- MgSiO3 [R32]: WC (remark: doubtful: it includes the strain energy of another functional's geometry) formation enthalpy -2.72 eV/atom; vs measured: MgSiO3 (enstatite, Pbca): formation enthalpy -1545.6 kJ/mol (298.15 K)
- KAlSi [#194]: r²SCAN+D3(BJ) formation enthalpy -0.10 eV/atom
- Hf2Sn3S10 [P-3m1]: rVV10 formation enthalpy -0.97 eV/atom
- TaB₂ [#194]: HSE06 formation enthalpy -0.75 eV/atom; vs measured: TaB2 (P6/mmm): formation enthalpy -50.2 kcal/mol
- CdAu2Sn [Pm]: revTPSS (remark: doubtful: it includes the strain energy of another functional's geometry) formation enthalpy -0.16 eV/atom
- Ti₂As [#189]: LAK formation enthalpy -0.81 eV/atom
- LiIrO₂ [#166]: HSE06 formation enthalpy -1.15 eV/atom
- Cd₂Sn₂PAs₃ [#5]: LDA (remark: doubtful: it includes the strain energy of another functional's geometry) formation enthalpy -0.08 eV/atom